First-principles data

We ran r2SCAN meta-GGA on t-CPPD (Ca2P2O7·2H2O) and found that its me* (DOS) is 0.54 mₑ, its effective density of states in the conduction band at 300 K is 1e+19 cm^-3, its energy of the next conduction band above the lowest one is 1.26 eV, its effective mass of a hole (m*h) is 10 mₑ, its hole DOS effective mass is 14 mₑ and its effective valence band density of states (300 K) is 1.3e+21 cm^-3.

We ran r2SCAN+rVV10 on C14H8N2O4 (Pc) and found that its me* (DOS) is 7.3 mₑ, its effective density of states in the conduction band at 300 K is 5e+20 cm^-3, its energy of the next conduction band above the lowest one is 0.00 eV, its effective mass of a hole (m*h) is 6.3 mₑ, its hole DOS effective mass is 6.0 mₑ and its effective valence band density of states (300 K) is 3.7e+20 cm^-3.

We ran r2SCAN+rVV10 on monoclinic Rb2UGeTe4 (P2/m) and found that its me* (DOS) is 5.8 mₑ, its effective density of states in the conduction band at 300 K is 3.5e+20 cm^-3, its ΔE to next CB (same spin) is 0.22 eV, its effective mass of a hole (m*h) is 1.0 mₑ, its hole DOS effective mass is 2.5 mₑ and its effective valence band density of states (300 K) is 9.6e+19 cm^-3.

When monoclinic BaPdP (P21/c) is calculated with r2SCAN+rVV10, the me* (DOS) is 2.8 mₑ, the effective density of states in the conduction band at 300 K is 1.2e+20 cm^-3, the energy of the next conduction band above the lowest one is 0.00 eV, the effective mass of a hole (m*h) is 0.23 mₑ, the hole DOS effective mass is 0.91 mₑ and the effective valence band density of states (300 K) is 2.2e+19 cm^-3.

When C8H12CoN2O4S (Pmc21) is calculated with r2SCAN+rVV10, the me* (DOS) is 9.2 mₑ, the effective density of states in the conduction band at 300 K is 7e+20 cm^-3, the ΔE to next CB (same spin) is 0.00 eV, the E_CBM(opposite spin) − E_CBM is 1.51 eV, the effective mass of a hole (m*h) is 8.9 mₑ and the hole DOS effective mass is 5.1 mₑ.

When monoclinic Co2(OH)3Br (C2/m) is calculated with r2SCAN+U, the me* (DOS) is 25 mₑ, the effective density of states in the conduction band at 300 K is 3.1e+21 cm^-3, the ΔE to next CB (same spin) is 0.01 eV, the E_CBM(opposite spin) − E_CBM is 0.01 eV, the effective mass of a hole (m*h) is 2.4 mₑ and the hole DOS effective mass is 1.5 mₑ.

We ran r2SCAN+rVV10 on triclinic C2H16N4O18P2U2 (P-1) and found that its me* (DOS) is 47 mₑ, its effective density of states in the conduction band at 300 K is 8.2e+21 cm^-3, its energy of the next conduction band above the lowest one is 0.00 eV, its effective mass of a hole (m*h) is 12 mₑ, its hole DOS effective mass is 13 mₑ and its effective valence band density of states (300 K) is 1.1e+21 cm^-3.

We ran r2SCAN+rVV10 on Cs2LaBiS4 (P2/m) and found that its me* (DOS) is 0.58 mₑ, its effective density of states in the conduction band at 300 K is 1.1e+19 cm^-3, its energy of the next conduction band above the lowest one is 0.64 eV, its effective mass of a hole (m*h) is 0.77 mₑ, its hole DOS effective mass is 0.99 mₑ and its effective valence band density of states (300 K) is 2.5e+19 cm^-3.